* α-quartz SiO2 (P3_221), pair made of Si-site Ge and O-site N (GeSi–NO), charge +1, spin 1, about C1 symmetry, nucleus: O with 2 Si at 1.58 to 1.63 Å, 2.65 Å from the atom with the most spin: HSE net p-electron spin within the atom's projector augmented-wave sphere 0.027 electrons
* Ru (P63/mmc), under a constant hydrostatic pressure of 4 GPa, in tension along [0001], other stresses relaxed, stress and strain counted from the hydrostatic state: r²SCAN (remark: past the first instability in r2SCAN) σ_true (tension, ε = 10%) 46.2 GPa, σ_true (tension, ε = 12.5%) 52.3 GPa, σ_true (tension, ε = 15%) 55.4 GPa, σ_true (tension, ε = 17.5%) 56.1 GPa, σ_true (tension, ε = 20%) 55.6 GPa, σ_true (tension, ε = 22.5%) 54.6 GPa
* interstitial O in amorphous Ga2O3, at a site where it rests at charge 0 as a peroxide ion, with O bonded to Ga at 1.97 Å, Ga at 2.01 Å, and O bonded to Ga at 1.88 Å, Ga at 2.12 Å, Fermi level at the conduction band minimum, against ½O2: HSE (remark: a learned potential made the glass; not checked against measurements, and a related check on crystals missed; one site in one model) formation energy in charge state 0 1.06 eV, formation energy in charge state -2 -2.58 eV
* V_O in low-density a-InGaZnO4 (4.75 g/cm³), S2 (168-atom structural model): HISS (remark: a learned potential made the glass; not checked against measurements) long-range migration barrier from the lowest-energy site, charge state +2 2.12 eV
* w-Al0.83Sc0.17N:Lu with Lu at 8.33% of cation sites, relaxed lattice parameters and positions (zero stress), one Al36Sc8Lu4N48 SQS, no configurational averaging: r2SCAN+rVV10 average Z*_Born(N) for directions perpendicular to c -2.69 e, mean Born effective charge of nitrogen parallel to the c axis -2.86 e
* clean Si(001)-(2×1) under −3.0% biaxial strain, reaction Si2H6(g) → Si2H5* + H* (dissociative adsorption) at the two atoms of one dimer (bare Si and bare Si), surface cell area 2.22 nm²: transition-state theory on r2SCAN+rVV10 (remark: this method missed its lab check on barriers) base-10 logarithm of the rate constant (s⁻¹) at 800 °C, with the adsorbed state as the initial state 10.6, base-10 logarithm of the rate constant (s⁻¹) at 1000 °C, with the adsorbed state as the initial state 10.8
* Al/Co-terminated CoAl(110) with an adlayer of F atoms, 0.91 nm² surface supercell: rev-vdW-DF2 Φ(θ = 1.1 nm⁻²) 5.12 eV, mean Bader charge per adsorbate at 1.1 per nm² -0.85 e, Φ(θ = 4.4 nm⁻²) 5.09 eV, mean Bader charge per adsorbate at 4.4 per nm² -0.89 e, Φ(θ = 8.8 nm⁻²) 5.24 eV, mean Bader charge per adsorbate at 8.8 per nm² -0.89 e
* HfO2 (Pca21), Si on Hf's site, charge -1, spin 1/2, about C1 symmetry, nucleus: O with 1 Si at 1.68 Å and 2 Hf at 2.17 to 2.22 Å, 1.68 Å from the atom with the most spin: r2SCAN on HSE06 geometries (remark: the electron may be partly the host's own) ∫(ρ↑ − ρ↓) dV over the atom's Voronoi cell 0.064 electrons
* adsorbed CH2C(CH2)NH on Si-terminated NiSi2(111): RPBE//rev-vdW-DF2 (remark: the same calculation in rev-vdW-DF2 missed its lab check) ΔE_form with CH4, NH3 and H2 gases as the energy reference 3.39 eV
* 4H-SiC, pair made of Si-site As and a vacancy on the C sublattice (AsSi–VC), at h-C and h-Si lattice sites, total magnetization 1 μB for q = +2 and 0 μB for q = +1: DD-r2SCAN (remark: such values missed their lab check) vertical emission energy for radiative electron capture at charge state +2 2.01 eV, E_abs for electron photoemission to the conduction band from q = +1 (vertical) 2.91 eV, vertical emission energy for radiative hole capture at charge state +1 0.60 eV, vertical optical ionization energy, hole to the valence band, initial charge state +2 1.50 eV
* bare (111)-oriented copper surface, B atom (bonded to 2 Cl, and to 2 Cu of the surface) of intact adsorbed BCl2, surface coverage 1.14 nm⁻²: r2SCAN ΔSCF on r2SCAN+rVV10 geometries (remark: not checked against measurements) B 1s BE shift from B with 3 bonded Cl neighbors in BCl3 vapor (WF of the adsorbate-free surface added) -4.96 eV, initial-state B 1s binding energy shift (vs. B bound to 3 Cl in gaseous BCl3, work function of the adsorbate-free surface added) -0.94 eV, core-hole relaxation component of the boron 1s binding energy shift relative to B bonded to 3 Cl in an isolated BCl3 molecule, vacuum-aligned by adding the work function of the adsorbate-free slab -4.02 eV
* Ag (Fm-3m), Mg_Ag at the (111) intrinsic stacking fault, vs. its position in the bulk host: r2SCAN (VASP) (remark: not checked against measurements) site energy at 1.2 Å from the fault center (hexagonal stacking) -0.011 eV, site energy at 3.6 Å from the fault center (cubic stacking) 0.000 eV, site energy at 5.9 Å from the fault center (cubic stacking) 0.002 eV, site energy at 10.7 Å from the fault center (cubic stacking) 0.001 eV